clean Ge(100)-p(2×2) surface with asymmetric dimers, surface Ge atom (bonded to 3 Ge, and to F of the adsorbate; 0.5 Å below the adsorbate-free surface's top heavy atom) beside reacted NF3 (split into F2N (on Ge) and F (on Ge)), adsorption density 0.78 nm⁻² | r2SCAN on r2SCAN+rVV10 geometries (remark: other products may be lower) | net Bader charge of the germanium atom in the ground state 0.68 e | Bader charge on Ge in the core-hole state, including the charge of the hole 0.46 e
*TaCl$_{3}$ → *TaCl$_{2}$ + *Cl on TaSi$_{2}$(10-12) (Si-terminated) | optB88-vdW//rev-vdW-DF2 (remark: this method puts whole depositions too far uphill; the surface itself rearranges) | reaction energy at infinite separation of the adsorbed species 0.02 eV
gas-phase reaction TeH(nPr) → Te + C3H8 | transition-state theory on CCSD(T)//PBE0-D3(BJ) (remark: not checked against measurements; the products need a change of spin) | decadic logarithm of k∞ in s⁻¹ at a temperature of 200 °C -4.8 | decadic logarithm of k∞ in s⁻¹ at a temperature of 300 °C -1.6 | decadic logarithm of k∞ in s⁻¹ at a temperature of 400 °C 0.6
sublimation 1/2 Ta2(NEt2)4Cl6(s) → TaC8Cl3H20N2(g), molecular solid crystallizing in P-1, primitive cell containing 2 formula units | r2SCAN+rVV10//rev-vdW-DF2 (remark: the same calculation in rev-vdW-DF2 missed its lab check on differences between like compounds) | ΔE$_{sub}$ (static, no vibrations) 132.7 kJ mol⁻¹ | molar enthalpy of sublimation at T = 298 K, taken as the electronic sublimation energy minus 2RT 127.7 kJ mol⁻¹
electron attachment to an isolated TiCl$_{3}$(NC$_{4}$H$_{8}$) molecule with dissociation into neutral TiCl$_{3}$ and the NC$_{4}$H$_{8}$⁻ anion, ligand: pyrrolidino | ωB97M-V//ωB97X-D3(BJ) (remark: not checked against measurements) | thermochemical onset at 0 K 2.40 eV
CsCl-type RuAl bicrystal with Al-for-Ru substitution at its Σ5 (310)[001] symmetric tilt boundary, solute coverage of 1.18 nm⁻² | PBEsol + Landauer transport (remark: the same calculation in r2SCAN missed its lab check on pure metals' clean boundaries; may not be converged) | excess specific resistance relative to the clean boundary -0.11 fΩ m² | Sharvin-corrected specific resistance 2.14 fΩ m² | R̄ 73.7 % | Landauer conductance per unit area 0.3449 ×10¹⁵ S/m²
unmodified TiN (100) surface, ordered monolayer of the carboxylic acid C13H26O2 (R-COOH → RCOO* + ½ H2, R = dodecyl), grafting density 3.74 molecules/nm², 1 per simulation cell | BEEF-vdW on rev-vdW-DF2 geometries (remark: this kind of calculation missed its lab check; such changes were mostly too negative) | WF shift vs. uncoated substrate 0.29 eV
Nb on Al(100) in pseudomorphic registry | r2SCAN+rVV10 | epitaxial strain vs. relaxed bcc (100) of the film material (tension > 0) -14.4 % | misfit strain ε$_{m}$, fcc (100) reference at equal volume per atom (tensile positive) -3.9 %
gaseous SiMe2(OH)2⁺, doublet, cation of: dihydroxydimethylsilane | ωB97X-D3(BJ) | Hirshfeld charge on Si 0.63 e | Hirshfeld charge q of the least positively charged methyl ligand 0.11 e | Hirshfeld charge per methyl ligand (most positive value) 0.32 e | Hirshfeld (stockholder) charge on each hydroxo group -0.04 e | unpaired spin population on silicon from Hirshfeld analysis 0.14 | minimum Hirshfeld spin population of an individual coordinated methyl group 0.10
zircon-type ZrSiO$_{4}$, vacancy on the Si sublattice, charge -3, spin 1/2, about Cs symmetry, nucleus: Zr with 8 O at 1.91 to 2.37 Å, 4.52 Å from the atom with the most spin | DFT-HSE06 (remark: this charge is never the stable one; the sign means little, as η is near 1) | quadrupole interaction constant eQV_zz/h for zirconium-91 -43.8 MHz | asymmetry parameter η 0.99
3-cation-layer brookite TiO$_{2}$(100) slab in vacuum, orientation given in the axes of a 9.2 × 5.4 × 5.1 Å cell, both faces clean | one-shot HSE06 on r2SCAN+rVV10 orbitals and geometries (remark: this method missed its lab check; the k-mesh can miss a band edge) | ionisation potential from the bulk valence band maximum at the higher-vacuum-level face 8.90 eV | IP (bulk VBM, lower-vacuum-level side) 8.72 eV
In-Zn-O in the amorphous phase (In:Zn at. ratio 1:3), O atom (bonded to 4 Zn; 2.55 Å from the defect) at interstitial H (charge -1; as H on metal; nearest metals Zn at 1.7 Å, Zn at 1.7 Å, Zn at 2.6 Å, Zn at 2.6 Å and Zn at 2.7 Å) | DFT-r2SCAN (remark: such values missed their lab check; a learned potential made the glass; usually not the lowest form at this charge) | ¹⁷O C_Q -1.33 MHz | electric field gradient asymmetry parameter 0.75
amorphous Si$_{3}$N$_{4}$ with 4.3×10¹⁴ cm⁻² NH$_{2}$ and 4.3×10¹⁴ cm⁻² NH, reaction [C2H3O2]* + Mo(CO)6 → [C2H3O2]Mo(CO)5* + CO at a full inhibitor layer of acetic acid (bound by AcOH + NH2* → C2H3O2* + NH3; 4.3 per nm²), lateral cell area 1.16 nm², under 10 Pa of gas | transition-state theory on rev-vdW-DF2//r2SCAN+rVV10 (remark: not checked against measurements; its edge-sharing tetrahedra may be unusually reactive; one patch of a glass that a learned potential made; the slab has a lower form; with estimated vibrations) | Arrhenius activation energy for reaction from the adsorbed state (250 °C) 1.37 eV | base-10 logarithm of the unimolecular rate constant from the adsorbed state in s⁻¹ at 250 °C -1.1 | log10(k_−1/s⁻¹) for the reverse step at 250 °C 9.4 | log10 of the fraction of impinging molecules that react at 250 °C -13.7
reaction Ru(acac)2(CO)2* → Ru(acac)(CO)2* + acac* on Ru(0001) precovered with 1.9 acac per nm², 1.59 nm² cell, acac: acetylacetonate | r2SCAN+rVV10//rev-vdW-DF2 (remark: the same calculation in rev-vdW-DF2 missed its lab check on clean surfaces' barriers; a lower path may have been missed; DFT didn't follow the whole path) | activation barrier relative to the adsorbed reactant 1.09 eV
a-HfO$_{2}$ slab with 6.7 surface OH per nm², reaction SiMe3(NHSiMe3) → SiMe3* + NHSiMe3* (SiMe3(NHSiMe3) = hexamethyldisilazane), lateral cell area 1.19 nm², under 10 Pa of gas | transition-state theory on HSE06-D3(BJ)//r2SCAN+rVV10 (remark: r2SCAN+rVV10 missed its lab check on sticking probabilities; a product has no bond to the surface, and might desorb; one patch of a glass that a learned potential made; the product can fall back, so it assumes a further step that takes 1 s; with estimated vibrations) | log10 of the net rate per site in s⁻¹ at 150 °C, for this reaction in the absence of competing ones -4.3 | log10 of the net rate per site in s⁻¹ at 250 °C, for this reaction in the absence of competing ones -6.1 | log10 of the net rate per site in s⁻¹ at 350 °C, for this reaction in the absence of competing ones -7.8 | log10 of the net rate per site in s⁻¹ at 450 °C, for this reaction in the absence of competing ones -9.0
Nb$_{3}$Be$_{2}$ [P4/mbm] | TASK (remark: not checked against measurements) | A$_{FS}$ (sum of spin-up and spin-down) 32.4 Å⁻² | average Fermi velocity 4.14 ×10⁵ m/s | density of states at the Fermi level 0.764 states/(eV atom)
amorphous indium gallium zinc oxide with an atomic ratio of In:Ga:Zn = 2:1:2, O atom (bonded to 1 In, 1 Ga and 1 Zn; 2.56 Å from the defect) at an O vacancy (charge +2; the missing O was bonded to 2 In and 1 Zn; nearest metals In at 2.1 Å, In at 2.4 Å, Zn at 2.7 Å, Ga at 3.1 Å and Zn at 3.4 Å) | DFT-r2SCAN (remark: such values missed their lab check; a learned potential made the glass; the sign means little, as η is near 1) | ¹⁷O C_Q 5.35 MHz | electric field gradient asymmetry parameter 0.99
InP(100)-(2×2), ending in P dimers with one H each, band of the bend of PH bonded to two In and P (the lower in wavenumber of 2 such; 4 modes per cell), 1.4 nm² cell | rev-vdW-DF2 | intensity-weighted band centre (harmonic) 537 cm-1
bare CoSi2(111), ending in a Si-Co-Si trilayer, C atom (bonded to 2 H, O and C; one of 4 alike) of intact adsorbed Si(OEt)4, coverage 0.91 per nm² | r2SCAN on r2SCAN+rVV10 geometries | net Bader charge of the carbon atom in the ground state 0.38 e | Bader charge on C in the core-hole state, including the charge of the hole -0.67 e | adsorbate Bader electron gain in the core-hole state (overstates charge transfer) 0.52 | spread of the C 1s initial-state shifts across like atoms (highest minus lowest) 0.22 eV
gas-phase reaction Al(N(CH3)2)2F → AlH(N(CH3)2)F + CH3NCH2 | optB88-vdW//PBE0-D3(BJ) (remark: the same calculation in ωB97M-V missed its lab check on main-group barriers) | activation enthalpy at 298 K (one step) 152.4 kJ mol⁻¹
amorphous InGaZnO4, In atom (bonded to 5 O; 2.48 Å from the defect) at interstitial H (charge +1; as a hydroxyl; nearest metals Zn at 2.3 Å, In at 2.5 Å, In at 2.6 Å, Ga at 2.8 Å and Zn at 3.0 Å) | LAK on r2SCAN geometries (remark: such values missed their lab check, which had only other elements; a learned potential made the glass) | indium-115 quadrupolar coupling C_Q 272 MHz
gas-phase reaction CH3N(CH3)CH2CHNCH3 → CH3N(CH3)CH2CHN + CH3 | ωB97M-V//PBE0-D3(BJ) (remark: not checked against measurements) | reaction enthalpy at 298 K 311.3 kJ mol⁻¹
H interstitial in amorphous In-Ga-Zn-O (In:Ga:Zn = 10:1:1), averaged across samples | HSE06 (relaxed in HSE06) + transition-state theory with r2SCAN prefactors (remark: a learned potential made the glass; the activation energy is too high, to judge by measurements) | activation energy for defect diffusion (charge +1, 100–400 °C) 1.43 eV
gas-phase dissociative electron attachment e⁻ + HfCl(NMe2)2 → HfCl(NMe2)⁻ + NMe2 | ωB97M-V//ωB97X-D3(BJ) (remark: not checked against measurements) | thermochemical onset at 0 K 3.24 eV